DFT results

## gas-phase reaction MoCp2 + SiH3NHSiH3 → MoH(N(SiH3)2)Cp2, second reactant: a molecular model of an imide bridge; surface modeled: silicon nitride
ωB97M-V//ωB97X-D3(BJ) results
remark: not checked against measurements
activation enthalpy at 298 K (from separated reactants, singlet path): 49.8 kJ/mol

## isolated N atom adsorbed on the basal plane of single-layer 1T-ZrS₂
rev-vdW-DF2 results
remark: not checked against measurements; the adatom is metastable, as it's lower once it enters or rearranges the surface
adsorption energy from the free atom (negative if bound): -2.290 eV